{"formula": "orthorhombic strontium calcium tungsten nitride (Sr₂CaWN₄)", "sg": "Pmn2₁", "xc": "r²SCAN", "remark": "signs depend on the cell's orientation", "electronic part of the linear electro-optic coefficient r33 [pm/V]": 1.39, "electronic part of the linear electro-optic coefficient r13 [pm/V]": -0.90, "electronic part of the linear electro-optic coefficient r23 [pm/V]": -0.89, "electronic part of the linear electro-optic coefficient r51 [pm/V]": -0.90, "electronic part of the linear electro-optic coefficient r42 [pm/V]": -0.86}